formula & space group & case & theory & remark & result & experimental value \\
\hline
Si5Ge3Sn2 & R3m & - & PET-OMat-S (machine-learned potential) & - & B0 62 GPa & - \\
cotunnite-type CaH2 & - & (0 1 0) surface plane, 7.1 Å thick layer & SCAN & - & ionization energy 4.79 eV & - \\
cubic CaSnO3 & - & Sc_Ca, 1 out of 8 & PBE & doubtful & M_tot per cell 0.481 μB; maximum site-projected spin moment 0.408 μB & - \\
chalcopyrite CuGaSe2 & - & (1 1 0) surface plane, 6.0 Å thick layer & RPBE & - & calculated VBM–CBM gap 0.86 eV & bulk CuGaSe2 (chalcopyrite, I-42d): band gap = 1.7 eV (298 K) \\
ZrSnSe4 & - & sheet & PBEsol & - & length of lattice vector a 3.744 Å; unit-cell edge length b 6.644 Å; average nearest-neighbor distance ⟨dNN⟩ 2.681 Å; thickness between the outermost atoms 3.183 Å; Zr–neighbour distance averaged over the 6 closest atoms 2.689 Å & - \\
frohbergite (FeTe2) & - & (0 0 1) surface plane, 7.7 Å thick layer & PBE & doubtful: it includes the strain energy of another functional's geometry & surface energy γ 1.20 J/m^2 & - \\
MnBi2Se2Te2 & P1, #1 & neutral Te_i, 28 atoms per supercell, pure elements as reference & LDA & doubtful: it includes the strain energy of another functional's geometry & formation enthalpy 0.95 eV & - \\
Cu3Al2 & C2/m, #12 & - & MACE-MPA-0 (machine-learned potential) & - & mean atomic volume 13.0 A^3/atom & - \\